Simulation summary

GW (G0W0 from PBE) predicts that CsLiSnN2 in P-4m2 (+1% biaxial strain in the (001) plane, other dimensions held) has a calculated smallest direct gap of 1.278 eV.